PBEsol on HSE06 geometries gives the complex formed by substitutional nitrogen on the oxygen site and substitutional scandium on the hafnium site (NO–ScHf) in ferroelectric orthorhombic hafnium oxide (charge +3, spin 1/2, on the O site with 3 Hf at a mean 2.10 Å, about C1 symmetry, nucleus: Hf with 6 O at 2.04 to 2.23 Å and 1 N at 2.30 Å, 2.3 Å from the atom with the most spin) (remark: the electron may be partly the host's own) a net spin on the atom (in its Voronoi cell) of 0.006 electrons.

r²SCAN on HSE06 geometries gives substitutional manganese on the silicon site (MnSi) in 3C-silicon carbide [F4̄3m] (3C polytype, charge +1, spin 1, about Td symmetry, nucleus: Si with 4 C at 1.88 to 1.89 Å, 5.34 Å from the atom with the most spin, mean of 12 alike) (remark: may be spin-contaminated) a net spin on the atom (in its Voronoi cell) of 0.000 electrons.